Calculated properties

Fe3Mn5 [Cmmm, orthorhombic]
functional: MEAM (force field)
lowest optical phonon at the zone centre (negative if imaginary): 82.79 cm⁻¹

Ni6PdFe5 [Cmmm, orthorhombic], -1.5% [100] uniaxial strain
functional: r2SCAN
net moment: 1.6 μB/atom

LiNO3 [R-3c, rhombohedral]
functional: SCAN
hole mass (harmonic mean over directions): 3.639 m_e

AlNb2TiC2 [P6_3/mmc, hexagonal], fixed TiMo2AlC2 cell
functional: HSE06
elastic constant C33: 477.1 GPa
elastic constant C44: 202.2 GPa
Poisson's ratio (Hill average): 0.235
longitudinal speed of sound in a polycrystal: 9.049 km/s
transverse speed of sound in a polycrystal: 5.322 km/s
elastic Debye temperature: 769.9 K

L12-ordered Pt3Co, +2% (110) biaxial strain
functional: MEAM (force field)
energy relative to the unstrained cell: 12.19 meV/atom
mean in-plane stress, positive in tension: 6.740 GPa

RhFeTi4 [P4/mmm, tetragonal], -1.5% [110] uniaxial strain
functional: r2SCAN
mean transverse strain: 0.504 %

hexagonal CaH2, P63/mmc starting geometry
functional: HSE06
calculated band gap: 1.5 eV

W2SnS8 [P-3m1, trigonal]
functional: HSE06+D3(BJ)
calculated band gap: 0.0 eV

Pd2Ni6Ru [Immm, orthorhombic]
functional: PET-OMat-S (machine-learned potential)
lowest optical phonon at the zone centre (negative if imaginary): 112.5 cm⁻¹

Ni2AgIO6 [R3, rhombohedral], -1% (0001) biaxial strain
functional: PET-OMat-S (machine-learned potential)
remark: not the ground state
energy relative to the unstrained cell: 1.812 meV/atom
mean in-plane stress, positive in tension: -2.428 GPa

SrSiO3 [Pm-3m], -0.5% biaxial strain in the (001) plane
functional: TASK
remark: doubtful
hole mass (harmonic mean over directions): 0.863 m_e

Sr4Ga3Si [Pmm2]
functional: PBEsol
density of states within about 0.2 eV of the Fermi level: 0.754 states/eV per atom